ZrO2 (Fm-3m): calculated and measured properties

### Lattice constant a
| source | value | notes |
|---|---|---|
| expt. | 5.09 Å | fluorite, 298 K |
| expt. | 5.1 Å | cubic, CaO-stabilized, rounded value |
| LDA | 5.007 Å | calculated |

### C44
| source | value | notes |
|---|---|---|
| expt. | 60 GPa | cubic, single crystal, Y2O3-stabilised, 4-20 wt% Y2O3 |
| vdW-DF-cx+U | 65.27 GPa | calculated |
| LDA | 73.55 GPa | calculated |
| PBE | 74.11 GPa | calculated |

### Young's modulus
| source | value | notes |
|---|---|---|
| expt. | 200 GPa | cubic, ceramic, 293 K |
| PBE | 300.1 GPa | calculated |
| LDA | 314 GPa | calculated |
| vdW-DF-cx+U | 285.3 GPa | calculated |